ZnCuIrMg (space group Pmmm) by GGA-PBEsol -> DOS near EF (about ±0.2 eV) 0.282 states/eV per atom, average vF 6.894 10⁵ m/s
NiRuNbHf (space group P4mm) by DFT-LDA (remark: doubtful) -> DOS near EF (about ±0.2 eV) 0.970 states/eV per atom
Pd2Co3Fe3 (space group Fmmm) by N12 -> DOS near EF (about ±0.2 eV) 0.897 states/eV per atom, spin polarization P close to the Fermi level -65.66 %, largest local magnetic moment (spin contribution) 2.662 μ_B
Cu2InCd3Mg2 (space group C222), lattice parameters set to Mg2Cd3AgCu2 values by MS-B86bl (remark: doubtful) -> DOS near EF (about ±0.2 eV) 0.366 states/eV per atom
Zr2N2Te (space group P-3m1), +0.75% uniaxial strain along [11-20] by r2SCAN-L -> DOS near EF (about ±0.2 eV) 0.113 states/eV per atom
cubic Laves phase yttrium dialuminide by r²SCAN -> DOS near EF (about ±0.2 eV) 0.573 states/eV per atom
CoSrSb (space group P6_3/mmc), lattice parameters set to SrPdSb values by r²SCAN -> DOS near EF (about ±0.2 eV) 1.350 states/eV per atom, spin polarization P close to the Fermi level -90.20 %, largest local magnetic moment (spin contribution) 1.827 μ_B
Ta3Sn (space group Pm-3n), at 4 GPa by r2SCAN-L -> DOS near EF (about ±0.2 eV) 1.115 states/eV per atom
PtLa4PS2 (space group P2/m) by r²SCAN -> DOS near EF (about ±0.2 eV) 0.696 states/eV per atom
zeta′-SnAu5, (0001)-plane biaxial strain: +3% by HISS+SOC (remark: doubtful: the k-mesh, or the interpolation on it, may be too coarse) -> DOS near EF (about ±0.2 eV) 0.266 states/eV per atom
CsCl-type RuTi by r²SCAN -> DOS near EF (about ±0.2 eV) 0.232 states/eV per atom, average vF 6.952 10⁵ m/s, Voigt–Reuss–Hill shear modulus 119.0 GPa, Hill Young's modulus EH 304.7 GPa, elastic constant C11 456.1 GPa, elastic constant C12 118.3 GPa
CoFe2Ti3 (space group Cm) by GGA-PBEsol -> DOS near EF (about ±0.2 eV) 0.924 states/eV per atom, spin polarization P close to the Fermi level 24.75 %, largest local magnetic moment (spin contribution) 1.875 μ_B
Y3ScGeBiSe2 (space group Pm) by HSE03 -> DOS near EF (about ±0.2 eV) 0.260 states/eV per atom
CoSr2AsO6 (space group I4/m) by DFT-LDA (remark: not the ground state) -> DOS near EF (about ±0.2 eV) 0.609 states/eV per atom, spin polarization P close to the Fermi level -63.31 %, largest local magnetic moment (spin contribution) 2.572 μ_B
A15 AuZr3 (space group Pm-3n), (111) in-plane biaxial strain of +3%, no out-of-plane cell relaxation by GGA-PBEsol -> DOS near EF (about ±0.2 eV) 1.118 states/eV per atom, mean in-plane stress (negative in compression) 7.355 GPa
TiHf2Se4Te2 (space group Cm) by r2SCAN+D3(BJ) -> DOS near EF (about ±0.2 eV) 0.199 states/eV per atom